Relaxed structures from a DFT study of the etch step (*O)2SiF2 + CHF3(g) → (*O)SiF3 + *OCHF2 (CHF3 breaking the Si-O back bond; once the site has reacted with 1 HF) on amorphous SiO2 with 4.1 F per nm²

They can include metastable forms, forms that only their symmetry keeps from distorting, and reference structures, such as a clean host or a free molecule. Many lattices were held, and may come from another functional. Learned potentials proposed many of the starting structures, and made any amorphous part.

A slab (1 C, 10 F, 8 H, 54 O and 29 Si atoms), relaxed in r2SCAN+rVV10 with the first 34 atoms held:
102
Lattice="12.0481 0 0 -0.1842 12.0409 0 0 0 25" pbc="T T F"
H 6.495 8.504 6
H 1.397 2.37 6.221
H 5.891 4.253 6.189
H 11.44 11.547 6.235
O 0.269 11.591 6.618
O 0.771 2.226 6.933
O 8.161 3.645 7.092
H 10.633 4.226 7.212
Si 6.606 3.958 7.436
Si 6.571 8.685 7.449
Si 0.771 0.764 7.654
O 7.192 10.182 7.744
H 2.94 4.14 7.884
Si 9.444 3.98 8.027
O 5.941 2.668 8.148
O 7.549 7.546 8.092
O 5.076 8.57 8.086
O 2.237 0.405 8.21
O 6.488 5.182 8.481
O 9.145 0.083 8.704
O 11.695 0.874 8.784
O 9.067 5.368 8.81
O 3.884 10.753 8.875
O 9.703 2.679 8.951
Si 7.654 6.183 8.968
Si 7.948 10.878 9.001
Si 3.326 0.06 9.347
Si 10.2 1.178 9.301
Si 4.285 9.267 9.312
O 8.806 9.659 9.647
O 2.968 8.441 9.835
O 6.863 11.426 10.101
O 5.329 9.28 10.562
O 2.308 11.819 10.685
Si 2.964 4.264 9.35
O 2.963 5.862 9.499
Si 5.35 2.514 9.642
O 4.481 1.151 9.656
O 4.345 3.719 9.998
O 1.742 3.55 10.172
O 7.325 6.466 10.524
O 6.639 2.64 10.616
Si 2.858 7.021 10.588
O 10.266 1.046 10.905
Si 9.215 9.509 11.217
O 1.446 6.8 11.355
O 10.754 9.889 11.434
O 4.159 7.032 11.572
O 11.703 3.129 11.738
Si 1.272 3.246 11.708
Si 7.123 11.555 11.709
O 8.983 8.017 11.772
Si 7.568 2.553 11.934
O 9.063 3.166 11.864
Si 4.986 8.4 11.922
Si 10.396 2.221 12.025
Si 7.671 7.096 11.962
Si 2.016 0.252 12.144
O 8.277 10.503 12.086
O 7.785 0.974 12.193
O 1.927 1.867 12.252
O 0.336 11.738 12.288
O 6.419 7.968 12.532
O 1.716 4.518 12.642
F 4.452 2.31 12.68
Si 11.59 10.408 12.708
O 5.853 11.306 12.697
Si 1.229 6.062 12.787
O 4.018 9.236 12.903
O 8.014 5.942 13.03
O 0.542 9.204 13.111
O 6.781 3.216 13.19
O 2.758 11.582 13.273
O 11.746 6.087 13.355
O 10.457 1.524 13.469
O 2.021 7.042 13.831
Si 5.459 2.597 13.866
O 10.635 10.909 13.922
Si 3.402 10.267 13.987
Si 1.263 8.407 14.333
Si 5.793 11.672 14.289
Si 8.509 5.714 14.536
Si 10.781 0.372 14.559
O 5.761 1.195 14.584
F 9.028 4.236 14.699
F 4.804 3.618 14.841
Si 11.321 6.522 14.875
O 9.723 6.706 14.93
O 2.349 9.449 14.921
O 4.605 10.804 14.928
F 7.16 11.245 14.963
F 0.172 0.696 15.128
O 0.067 7.878 15.307
F 7.322 5.947 15.528
O 9.761 0.448 15.794
H 8.745 12.005 15.751
F 11.73 5.37 15.867
F 7.021 3.136 16.508
H 8.853 2.404 16.904
F 7.349 1.135 17.288
C 7.832 2.391 17.285
F 7.761 2.869 18.53

A slab (1 C, 10 F, 8 H, 54 O and 29 Si atoms), relaxed in r2SCAN+rVV10 with the first 34 atoms held:
102
Lattice="12.0481 0 0 -0.1842 12.0409 0 0 0 25" pbc="T T F"
H 6.495 8.504 6
H 1.397 2.37 6.221
H 5.891 4.253 6.189
H 11.44 11.547 6.235
O 0.269 11.591 6.618
O 0.771 2.226 6.933
O 8.161 3.645 7.092
H 10.633 4.226 7.212
Si 6.606 3.958 7.436
Si 6.571 8.685 7.449
Si 0.771 0.764 7.654
O 7.192 10.182 7.744
H 2.94 4.14 7.884
Si 9.444 3.98 8.027
O 5.941 2.668 8.148
O 7.549 7.546 8.092
O 5.076 8.57 8.086
O 2.237 0.405 8.21
O 6.488 5.182 8.481
O 9.145 0.083 8.704
O 11.695 0.874 8.784
O 9.067 5.368 8.81
O 3.884 10.753 8.875
O 9.703 2.679 8.951
Si 7.654 6.183 8.968
Si 7.948 10.878 9.001
Si 3.326 0.06 9.347
Si 10.2 1.178 9.301
Si 4.285 9.267 9.312
O 8.806 9.659 9.647
O 2.968 8.441 9.835
O 6.863 11.426 10.101
O 5.329 9.28 10.562
O 2.308 11.819 10.685
Si 2.948 4.265 9.352
O 2.967 5.864 9.492
Si 5.343 2.515 9.636
O 4.483 1.147 9.658
O 4.32 3.701 10.012
O 1.717 3.569 10.177
O 7.35 6.47 10.529
O 6.617 2.654 10.619
Si 2.866 7.02 10.587
O 10.256 1.043 10.906
Si 9.264 9.528 11.202
O 1.457 6.79 11.357
O 10.814 9.89 11.396
O 4.173 7.034 11.557
Si 1.278 3.24 11.72
Si 7.156 11.556 11.709
O 11.714 3.08 11.779
O 9.002 8.047 11.774
Si 7.533 2.56 11.947
O 9.046 3.153 11.896
Si 4.992 8.4 11.918
Si 10.377 2.201 12.043
Si 7.69 7.122 11.961
O 8.375 10.57 12.059
Si 2.052 0.261 12.156
O 7.749 0.989 12.184
O 2.013 1.884 12.235
O 0.364 11.763 12.327
O 6.431 7.987 12.523
O 1.707 4.512 12.658
Si 11.63 10.405 12.69
Si 1.242 6.063 12.794
O 5.956 11.21 12.754
O 4.022 9.236 12.896
O 6.741 3.28 13.149
O 8.034 5.989 13.055
O 0.584 9.201 13.086
O 2.799 11.591 13.275
F 4.706 4.87 13.373
O 11.759 6.102 13.366
O 10.428 1.494 13.482
F 4.372 2.379 13.75
O 2.044 7.041 13.833
Si 5.381 3.567 13.922
O 10.646 10.856 13.9
Si 3.429 10.275 13.989
Si 1.293 8.416 14.324
Si 6.056 11.23 14.379
Si 10.693 0.309 14.546
Si 8.458 5.873 14.598
F 7.204 10.248 14.833
O 6.589 0.69 14.92
F 8.775 4.367 14.921
Si 11.34 6.55 14.884
O 9.749 6.769 14.948
O 2.363 9.466 14.918
O 4.64 10.739 14.951
F 0.033 0.639 15.231
O 0.097 7.9 15.305
F 5.688 3.786 15.441
F 7.267 6.332 15.507
O 9.501 0.341 15.622
F 11.733 5.398 15.881
H 8.988 11.556 15.988
C 6.609 1.034 16.244
H 7.266 1.888 16.412
F 5.357 1.311 16.668
F 6.852 12.017 16.998

A slab (1 C, 10 F, 8 H, 54 O and 29 Si atoms), relaxed in r2SCAN+rVV10 with the first 34 atoms held:
102
Lattice="12.0481 0 0 -0.1842 12.0409 0 0 0 25" pbc="T T F"
H 6.495 8.504 6
H 1.397 2.37 6.221
H 5.891 4.253 6.189
H 11.44 11.547 6.235
O 0.269 11.591 6.618
O 0.771 2.226 6.933
O 8.161 3.645 7.092
H 10.633 4.226 7.212
Si 6.606 3.958 7.436
Si 6.571 8.685 7.449
Si 0.771 0.764 7.654
O 7.192 10.182 7.744
H 2.94 4.14 7.884
Si 9.444 3.98 8.027
O 5.941 2.668 8.148
O 7.549 7.546 8.092
O 5.076 8.57 8.086
O 2.237 0.405 8.21
O 6.488 5.182 8.481
O 9.145 0.083 8.704
O 11.695 0.874 8.784
O 9.067 5.368 8.81
O 3.884 10.753 8.875
O 9.703 2.679 8.951
Si 7.654 6.183 8.968
Si 7.948 10.878 9.001
Si 3.326 0.06 9.347
Si 10.2 1.178 9.301
Si 4.285 9.267 9.312
O 8.806 9.659 9.647
O 2.968 8.441 9.835
O 6.863 11.426 10.101
O 5.329 9.28 10.562
O 2.308 11.819 10.685
Si 2.959 4.269 9.35
O 2.993 5.867 9.488
Si 5.347 2.512 9.639
O 4.485 1.145 9.66
O 4.329 3.702 10.008
O 1.724 3.58 10.173
O 7.335 6.468 10.526
O 6.62 2.633 10.632
Si 2.868 7.02 10.583
O 10.261 1.053 10.906
Si 9.238 9.514 11.211
O 1.446 6.787 11.326
O 10.771 9.928 11.417
O 4.162 7.039 11.573
Si 1.288 3.256 11.717
Si 7.135 11.541 11.706
O 11.72 3.094 11.768
O 9.005 8.02 11.764
O 9.041 3.157 11.889
Si 4.989 8.404 11.926
Si 10.385 2.215 12.04
Si 7.542 2.532 11.953
Si 7.682 7.111 11.96
Si 2.04 0.277 12.145
O 8.296 10.499 12.083
O 7.793 0.958 12.185
O 2.027 1.899 12.229
O 0.349 11.794 12.311
O 6.432 7.988 12.525
O 1.716 4.53 12.649
Si 11.602 10.449 12.698
O 5.882 11.274 12.712
Si 1.233 6.076 12.772
O 4.028 9.249 12.907
O 8.01 5.967 13.046
O 0.555 9.241 13.084
O 6.716 3.161 13.193
O 11.75 6.104 13.339
O 2.787 11.606 13.265
O 10.434 1.523 13.485
O 2.022 7.081 13.791
O 10.636 10.917 13.914
F 4.28 2.758 14
Si 3.413 10.288 13.984
F 4.721 5.666 14.341
Si 1.268 8.441 14.308
Si 5.892 11.553 14.32
Si 5.794 2.608 14.383
Si 10.72 0.367 14.581
Si 8.488 5.791 14.563
O 6.107 1.067 14.703
F 8.875 4.288 14.804
Si 11.342 6.541 14.861
O 9.746 6.729 14.926
O 2.34 9.488 14.908
O 4.608 10.819 14.939
F 7.195 10.912 14.953
F 0.079 0.708 15.216
O 0.077 7.904 15.282
F 7.326 6.172 15.549
C 4.404 5.994 15.61
F 6.058 3.451 15.679
F 4.279 7.33 15.667
H 8.697 11.826 15.688
O 9.627 0.39 15.751
F 3.22 5.441 15.9
F 11.759 5.391 15.85
H 5.174 5.649 16.297

A slab (1 C, 10 F, 8 H, 54 O and 29 Si atoms), relaxed in r2SCAN+rVV10 with the first 34 atoms held:
102
Lattice="12.0481 0 0 -0.1842 12.0409 0 0 0 25" pbc="T T F"
H 6.495 8.504 6
H 1.397 2.37 6.221
H 5.891 4.253 6.189
H 11.44 11.547 6.235
O 0.269 11.591 6.618
O 0.771 2.226 6.933
O 8.161 3.645 7.092
H 10.633 4.226 7.212
Si 6.606 3.958 7.436
Si 6.571 8.685 7.449
Si 0.771 0.764 7.654
O 7.192 10.182 7.744
H 2.94 4.14 7.884
Si 9.444 3.98 8.027
O 5.941 2.668 8.148
O 7.549 7.546 8.092
O 5.076 8.57 8.086
O 2.237 0.405 8.21
O 6.488 5.182 8.481
O 9.145 0.083 8.704
O 11.695 0.874 8.784
O 9.067 5.368 8.81
O 3.884 10.753 8.875
O 9.703 2.679 8.951
Si 7.654 6.183 8.968
Si 7.948 10.878 9.001
Si 3.326 0.06 9.347
Si 10.2 1.178 9.301
Si 4.285 9.267 9.312
O 8.806 9.659 9.647
O 2.968 8.441 9.835
O 6.863 11.426 10.101
O 5.329 9.28 10.562
O 2.308 11.819 10.685
Si 2.961 4.268 9.352
O 2.989 5.866 9.497
Si 5.348 2.511 9.638
O 4.484 1.145 9.659
O 4.333 3.703 10.009
O 1.728 3.574 10.173
O 7.33 6.467 10.525
O 6.628 2.624 10.62
Si 2.861 7.022 10.589
O 10.259 1.048 10.905
Si 9.228 9.516 11.215
O 1.442 6.794 11.337
O 10.763 9.917 11.432
O 4.156 7.041 11.582
Si 1.285 3.253 11.715
Si 7.128 11.551 11.708
O 11.719 3.093 11.759
O 8.996 8.021 11.764
Si 7.549 2.54 11.944
O 9.048 3.16 11.88
Si 4.989 8.407 11.925
Si 10.387 2.213 12.037
Si 7.679 7.106 11.959
Si 2.031 0.272 12.143
O 8.28 10.498 12.086
O 7.793 0.966 12.194
O 2.013 1.892 12.228
O 0.341 11.784 12.299
O 6.425 7.977 12.529
O 1.706 4.531 12.646
Si 11.6 10.442 12.707
O 5.86 11.305 12.701
Si 1.222 6.075 12.78
O 4.035 9.247 12.916
O 8.01 5.961 13.042
O 0.562 9.242 13.101
O 6.728 3.201 13.166
O 11.739 6.111 13.345
O 2.772 11.597 13.267
O 10.431 1.523 13.482
F 4.23 2.879 13.751
O 2.022 7.07 13.804
O 10.639 10.921 13.923
Si 3.409 10.287 13.988
Si 5.695 2.699 14.286
Si 1.265 8.431 14.326
Si 5.842 11.635 14.302
Si 10.752 0.377 14.582
O 5.942 1.156 14.647
Si 8.438 5.826 14.583
F 8.771 4.322 14.886
Si 11.319 6.542 14.868
O 9.722 6.734 14.933
O 2.357 9.466 14.919
O 4.605 10.832 14.933
F 7.18 11.094 14.954
F 0.135 0.715 15.161
O 0.061 7.903 15.286
F 7.243 6.278 15.495
F 5.864 3.583 15.564
F 3.135 4.934 15.627
H 4.427 6.47 15.595
H 8.727 11.924 15.734
O 9.708 0.418 15.794
F 11.732 5.386 15.85
C 3.716 5.967 16.255
F 2.747 6.818 16.642
F 4.325 5.508 17.349

A slab (1 C, 10 F, 8 H, 54 O and 29 Si atoms), relaxed in r2SCAN+rVV10 with the first 34 atoms held:
102
Lattice="12.0481 0 0 -0.1842 12.0409 0 0 0 25" pbc="T T F"
H 6.495 8.504 6
H 1.397 2.37 6.221
H 5.891 4.253 6.189
H 11.44 11.547 6.235
O 0.269 11.591 6.618
O 0.771 2.226 6.933
O 8.161 3.645 7.092
H 10.633 4.226 7.212
Si 6.606 3.958 7.436
Si 6.571 8.685 7.449
Si 0.771 0.764 7.654
O 7.192 10.182 7.744
H 2.94 4.14 7.884
Si 9.444 3.98 8.027
O 5.941 2.668 8.148
O 7.549 7.546 8.092
O 5.076 8.57 8.086
O 2.237 0.405 8.21
O 6.488 5.182 8.481
O 9.145 0.083 8.704
O 11.695 0.874 8.784
O 9.067 5.368 8.81
O 3.884 10.753 8.875
O 9.703 2.679 8.951
Si 7.654 6.183 8.968
Si 7.948 10.878 9.001
Si 3.326 0.06 9.347
Si 10.2 1.178 9.301
Si 4.285 9.267 9.312
O 8.806 9.659 9.647
O 2.968 8.441 9.835
O 6.863 11.426 10.101
O 5.329 9.28 10.562
O 2.308 11.819 10.685
Si 2.96 4.266 9.352
O 2.971 5.864 9.498
Si 5.348 2.513 9.64
O 4.481 1.149 9.66
O 4.337 3.711 10.002
O 1.736 3.561 10.178
O 7.33 6.465 10.524
O 6.617 2.625 10.638
Si 2.86 7.022 10.589
O 10.254 1.034 10.905
Si 9.215 9.517 11.219
O 1.442 6.801 11.344
O 10.753 9.909 11.434
O 4.159 7.036 11.574
Si 1.286 3.242 11.718
Si 7.116 11.559 11.709
O 11.721 3.071 11.758
O 8.99 8.022 11.767
O 9.062 3.152 11.87
Si 4.988 8.403 11.924
Si 10.389 2.196 12.036
Si 7.558 2.549 11.951
Si 7.676 7.103 11.96
Si 2.025 0.262 12.143
O 8.264 10.5 12.09
O 7.782 0.972 12.211
O 2.009 1.882 12.244
O 0.332 11.776 12.28
O 6.423 7.974 12.527
O 1.68 4.527 12.648
Si 11.605 10.428 12.697
O 5.819 11.332 12.663
Si 1.212 6.075 12.78
O 4.028 9.237 12.913
O 8.015 5.956 13.035
O 0.576 9.234 13.087
O 6.789 3.245 13.188
F 4.214 3.28 13.297
O 11.725 6.121 13.339
O 2.752 11.574 13.267
O 10.426 1.504 13.486
O 2.012 7.051 13.822
O 10.66 10.906 13.927
Si 3.409 10.272 13.991
Si 5.51 2.875 14.086
Si 5.702 11.806 14.223
Si 1.268 8.426 14.32
O 5.467 1.301 14.386
Si 10.809 0.365 14.573
Si 8.479 5.778 14.559
F 8.947 4.288 14.772
Si 11.309 6.557 14.861
O 9.715 6.749 14.929
O 2.36 9.452 14.926
O 4.608 10.852 14.913
F 7.095 11.578 14.938
F 0.214 0.704 15.097
O 0.059 7.911 15.285
F 5.529 3.702 15.409
F 7.289 6.089 15.521
H 8.923 0.173 15.759
F 11.721 5.397 15.846
O 9.851 0.415 15.855
F 7.615 2.063 16.418
H 9.463 2.755 16.797
C 8.477 2.69 17.255
F 7.979 3.904 17.517
F 8.515 1.992 18.392

A slab (1 C, 10 F, 8 H, 54 O and 29 Si atoms), relaxed in r2SCAN+rVV10 with the first 34 atoms held:
102
Lattice="12.0481 0 0 -0.1842 12.0409 0 0 0 25" pbc="T T F"
H 6.495 8.504 6
H 1.397 2.37 6.221
H 5.891 4.253 6.189
H 11.44 11.547 6.235
O 0.269 11.591 6.618
O 0.771 2.226 6.933
O 8.161 3.645 7.092
H 10.633 4.226 7.212
Si 6.606 3.958 7.436
Si 6.571 8.685 7.449
Si 0.771 0.764 7.654
O 7.192 10.182 7.744
H 2.94 4.14 7.884
Si 9.444 3.98 8.027
O 5.941 2.668 8.148
O 7.549 7.546 8.092
O 5.076 8.57 8.086
O 2.237 0.405 8.21
O 6.488 5.182 8.481
O 9.145 0.083 8.704
O 11.695 0.874 8.784
O 9.067 5.368 8.81
O 3.884 10.753 8.875
O 9.703 2.679 8.951
Si 7.654 6.183 8.968
Si 7.948 10.878 9.001
Si 3.326 0.06 9.347
Si 10.2 1.178 9.301
Si 4.285 9.267 9.312
O 8.806 9.659 9.647
O 2.968 8.441 9.835
O 6.863 11.426 10.101
O 5.329 9.28 10.562
O 2.308 11.819 10.685
Si 2.956 4.269 9.351
O 2.981 5.867 9.495
Si 5.346 2.514 9.64
O 4.483 1.147 9.66
O 4.328 3.705 10.006
O 1.725 3.574 10.175
O 7.331 6.476 10.521
O 6.612 2.636 10.639
Si 2.866 7.022 10.59
O 10.26 1.05 10.906
Si 9.241 9.514 11.21
O 1.448 6.797 11.343
O 10.776 9.924 11.418
O 4.164 7.038 11.576
Si 1.285 3.253 11.719
Si 7.135 11.538 11.707
O 11.719 3.09 11.763
O 9.008 8.021 11.761
O 9.035 3.154 11.881
Si 4.992 8.405 11.925
Si 10.38 2.217 12.036
Si 7.537 2.529 11.958
Si 7.686 7.111 11.956
Si 2.039 0.275 12.146
O 8.301 10.5 12.082
O 7.79 0.955 12.186
O 2.03 1.899 12.236
O 0.346 11.796 12.311
O 6.434 7.986 12.524
O 1.706 4.53 12.65
Si 11.604 10.447 12.7
O 5.883 11.262 12.71
Si 1.222 6.077 12.783
O 4.027 9.243 12.908
O 8.02 5.957 13.023
O 0.565 9.245 13.087
O 6.718 3.149 13.207
O 11.737 6.112 13.339
O 2.78 11.597 13.267
O 10.432 1.529 13.483
O 2.015 7.065 13.818
O 10.633 10.914 13.913
Si 3.408 10.28 13.986
F 4.346 2.876 14.2
Si 1.26 8.434 14.317
Si 5.895 11.534 14.32
Si 5.87 2.61 14.46
Si 8.493 5.748 14.541
Si 10.71 0.366 14.572
O 6.117 1.045 14.704
F 8.954 4.249 14.686
Si 11.322 6.542 14.865
O 9.724 6.712 14.932
O 2.347 9.469 14.915
O 4.605 10.811 14.938
F 7.191 10.874 14.947
F 0.061 0.704 15.222
O 0.052 7.913 15.277
F 7.294 6.04 15.501
O 9.578 0.404 15.711
H 8.73 11.747 15.712
F 6.297 3.382 15.753
F 11.761 5.394 15.844
H 8.751 2.681 16.577
C 9.155 3.144 17.476
F 8.927 4.473 17.475
F 10.477 2.952 17.553
F 8.586 2.63 18.573

A slab (1 C, 10 F, 8 H, 54 O and 29 Si atoms), relaxed in r2SCAN+rVV10 with the first 34 atoms held:
102
Lattice="12.0481 0 0 -0.1842 12.0409 0 0 0 25" pbc="T T F"
H 6.495 8.504 6
H 1.397 2.37 6.221
H 5.891 4.253 6.189
H 11.44 11.547 6.235
O 0.269 11.591 6.618
O 0.771 2.226 6.933
O 8.161 3.645 7.092
H 10.633 4.226 7.212
Si 6.606 3.958 7.436
Si 6.571 8.685 7.449
Si 0.771 0.764 7.654
O 7.192 10.182 7.744
H 2.94 4.14 7.884
Si 9.444 3.98 8.027
O 5.941 2.668 8.148
O 7.549 7.546 8.092
O 5.076 8.57 8.086
O 2.237 0.405 8.21
O 6.488 5.182 8.481
O 9.145 0.083 8.704
O 11.695 0.874 8.784
O 9.067 5.368 8.81
O 3.884 10.753 8.875
O 9.703 2.679 8.951
Si 7.654 6.183 8.968
Si 7.948 10.878 9.001
Si 3.326 0.06 9.347
Si 10.2 1.178 9.301
Si 4.285 9.267 9.312
O 8.806 9.659 9.647
O 2.968 8.441 9.835
O 6.863 11.426 10.101
O 5.329 9.28 10.562
O 2.308 11.819 10.685
Si 2.928 4.271 9.351
O 2.957 5.868 9.498
Si 5.331 2.523 9.636
O 4.486 1.144 9.659
O 4.299 3.7 9.991
O 1.696 3.583 10.186
O 7.351 6.492 10.522
O 6.594 2.698 10.634
Si 2.864 7.024 10.594
O 10.258 1.033 10.904
Si 9.282 9.538 11.196
O 1.457 6.797 11.368
O 10.84 9.887 11.361
O 4.166 7.043 11.572
Si 1.276 3.247 11.733
Si 7.165 11.554 11.707
O 11.714 3.054 11.817
O 9.007 8.065 11.783
Si 7.529 2.57 11.938
O 9.046 3.138 11.866
Si 4.998 8.404 11.923
Si 7.7 7.129 11.958
Si 2.059 0.28 12.15
Si 10.368 2.182 12.052
O 8.415 10.602 12.051
O 7.713 0.997 12.177
O 2.033 1.9 12.243
O 0.366 11.79 12.317
O 6.436 7.982 12.529
Si 11.665 10.404 12.648
O 1.697 4.522 12.671
F 5.046 4.555 12.784
Si 1.235 6.074 12.805
O 5.992 11.16 12.764
O 4.036 9.247 12.908
F 4.811 2.392 12.988
O 8.061 5.973 13.013
O 0.652 9.222 13.023
O 6.838 3.313 13.228
O 2.805 11.61 13.271
O 11.75 6.128 13.366
O 10.368 1.443 13.481
C 5.512 3.477 13.458
O 2.035 7.05 13.851
O 10.683 10.81 13.874
Si 3.436 10.296 13.985
Si 1.297 8.446 14.301
F 9.425 4.246 14.4
Si 6.066 11.254 14.387
Si 10.654 0.25 14.527
H 5.303 3.598 14.523
Si 8.658 5.617 14.45
O 6.608 0.686 14.92
Si 11.337 6.592 14.882
O 2.366 9.488 14.913
F 7.179 10.261 14.919
O 4.636 10.788 14.95
O 9.731 6.725 14.95
F 11.995 0.636 15.271
O 0.055 7.982 15.252
F 7.487 5.51 15.486
O 9.428 0.141 15.572
H 8.973 11.287 15.801
F 11.803 5.493 15.908
F 8.03 2.576 16.061
Si 6.919 1.501 16.266
F 5.615 2.285 16.663
F 7.276 0.536 17.447

A slab (1 C, 10 F, 8 H, 54 O and 29 Si atoms), relaxed in r2SCAN+rVV10 with the first 34 atoms held:
102
Lattice="12.0481 0 0 -0.1842 12.0409 0 0 0 25" pbc="T T F"
H 6.495 8.504 6
H 1.397 2.37 6.221
H 5.891 4.253 6.189
H 11.44 11.547 6.235
O 0.269 11.591 6.618
O 0.771 2.226 6.933
O 8.161 3.645 7.092
H 10.633 4.226 7.212
Si 6.606 3.958 7.436
Si 6.571 8.685 7.449
Si 0.771 0.764 7.654
O 7.192 10.182 7.744
H 2.94 4.14 7.884
Si 9.444 3.98 8.027
O 5.941 2.668 8.148
O 7.549 7.546 8.092
O 5.076 8.57 8.086
O 2.237 0.405 8.21
O 6.488 5.182 8.481
O 9.145 0.083 8.704
O 11.695 0.874 8.784
O 9.067 5.368 8.81
O 3.884 10.753 8.875
O 9.703 2.679 8.951
Si 7.654 6.183 8.968
Si 7.948 10.878 9.001
Si 3.326 0.06 9.347
Si 10.2 1.178 9.301
Si 4.285 9.267 9.312
O 8.806 9.659 9.647
O 2.968 8.441 9.835
O 6.863 11.426 10.101
O 5.329 9.28 10.562
O 2.308 11.819 10.685
Si 2.947 4.264 9.352
O 2.972 5.863 9.495
Si 5.342 2.514 9.636
O 4.483 1.147 9.655
O 4.32 3.704 10.012
O 1.717 3.567 10.177
O 7.344 6.485 10.524
O 6.627 2.674 10.604
Si 2.866 7.021 10.587
O 10.259 1.045 10.905
Si 9.268 9.534 11.201
O 1.454 6.792 11.35
O 10.819 9.896 11.381
O 4.172 7.028 11.568
Si 1.279 3.242 11.721
Si 7.153 11.556 11.711
O 11.715 3.082 11.784
O 9.004 8.054 11.777
Si 7.536 2.563 11.932
O 9.047 3.15 11.883
Si 4.994 8.403 11.921
Si 10.378 2.201 12.045
Si 7.696 7.125 11.96
O 8.382 10.579 12.057
Si 2.053 0.268 12.153
O 7.736 0.994 12.181
O 2.018 1.891 12.243
O 0.362 11.778 12.319
O 6.431 7.981 12.526
O 1.722 4.52 12.649
H 4.956 4.235 12.749
Si 11.638 10.41 12.673
F 4.834 2.232 12.843
Si 1.232 6.066 12.787
O 5.964 11.193 12.76
O 4.018 9.235 12.895
O 8.034 5.969 13.021
O 0.605 9.211 13.052
O 6.763 3.331 13.152
C 5.413 3.401 13.292
O 11.747 6.102 13.342
O 2.795 11.594 13.273
O 10.419 1.482 13.477
O 2.03 7.043 13.829
O 10.657 10.845 13.89
Si 3.423 10.277 13.987
Si 1.279 8.424 14.307
Si 6.039 11.283 14.387
Si 10.666 0.294 14.537
F 9.196 4.221 14.54
Si 8.57 5.661 14.499
F 5.124 3.501 14.601
O 6.507 0.724 14.943
Si 11.33 6.546 14.864
O 9.73 6.703 14.934
O 2.353 9.466 14.911
F 7.187 10.329 14.902
O 4.628 10.753 14.948
F 12.028 0.628 15.269
O 0.057 7.923 15.262
F 7.386 5.756 15.516
O 9.428 0.299 15.564
F 11.784 5.414 15.858
H 9.024 11.524 16.023
F 7.547 2.723 16.252
Si 6.659 1.447 16.371
F 5.253 1.853 16.927
F 7.29 0.452 17.413

A slab (1 C, 10 F, 8 H, 54 O and 29 Si atoms), relaxed in r2SCAN+rVV10 with the first 34 atoms held:
102
Lattice="12.0481 0 0 -0.1842 12.0409 0 0 0 25" pbc="T T F"
H 6.495 8.504 6
H 1.397 2.37 6.221
H 5.891 4.253 6.189
H 11.44 11.547 6.235
O 0.269 11.591 6.618
O 0.771 2.226 6.933
O 8.161 3.645 7.092
H 10.633 4.226 7.212
Si 6.606 3.958 7.436
Si 6.571 8.685 7.449
Si 0.771 0.764 7.654
O 7.192 10.182 7.744
H 2.94 4.14 7.884
Si 9.444 3.98 8.027
O 5.941 2.668 8.148
O 7.549 7.546 8.092
O 5.076 8.57 8.086
O 2.237 0.405 8.21
O 6.488 5.182 8.481
O 9.145 0.083 8.704
O 11.695 0.874 8.784
O 9.067 5.368 8.81
O 3.884 10.753 8.875
O 9.703 2.679 8.951
Si 7.654 6.183 8.968
Si 7.948 10.878 9.001
Si 3.326 0.06 9.347
Si 10.2 1.178 9.301
Si 4.285 9.267 9.312
O 8.806 9.659 9.647
O 2.968 8.441 9.835
O 6.863 11.426 10.101
O 5.329 9.28 10.562
O 2.308 11.819 10.685
Si 2.949 4.266 9.352
O 2.975 5.865 9.49
Si 5.343 2.514 9.636
O 4.484 1.146 9.659
O 4.319 3.7 10.013
O 1.716 3.574 10.176
O 7.349 6.471 10.529
O 6.619 2.653 10.617
Si 2.868 7.02 10.585
O 10.255 1.042 10.905
Si 9.265 9.529 11.202
O 1.457 6.787 11.349
O 10.814 9.897 11.392
O 4.172 7.036 11.559
Si 1.278 3.242 11.718
Si 7.156 11.557 11.709
O 11.714 3.077 11.776
O 9.004 8.047 11.772
Si 7.533 2.56 11.946
O 9.047 3.154 11.895
Si 4.991 8.401 11.919
Si 10.377 2.2 12.043
Si 7.69 7.125 11.96
O 8.372 10.567 12.06
Si 2.054 0.266 12.155
O 7.752 0.99 12.182
O 2.019 1.889 12.232
O 0.365 11.772 12.326
O 6.432 7.991 12.522
O 1.705 4.514 12.657
Si 11.634 10.41 12.684
Si 1.239 6.066 12.788
O 5.955 11.217 12.754
O 4.021 9.241 12.893
O 6.739 3.278 13.145
O 8.028 5.99 13.055
O 0.594 9.208 13.071
O 2.802 11.597 13.275
F 4.769 4.937 13.443
O 11.753 6.111 13.35
O 10.426 1.492 13.482
F 4.353 2.453 13.792
O 2.041 7.045 13.826
O 10.652 10.855 13.898
Si 5.409 3.601 13.954
Si 3.43 10.279 13.987
Si 1.293 8.422 14.314
Si 6.054 11.237 14.38
Si 10.689 0.307 14.546
Si 8.448 5.892 14.6
F 7.206 10.258 14.831
O 6.579 0.698 14.923
F 8.75 4.387 14.941
Si 11.337 6.559 14.867
O 9.747 6.781 14.935
O 2.362 9.47 14.913
O 4.641 10.739 14.952
F 0.022 0.645 15.24
O 0.09 7.911 15.289
F 5.76 3.79 15.467
F 7.263 6.376 15.503
O 9.493 0.328 15.618
F 11.734 5.403 15.858
H 8.975 11.538 15.968
C 6.615 1.032 16.25
H 7.288 1.872 16.421
F 5.371 1.329 16.683
F 6.842 12.001 16.993
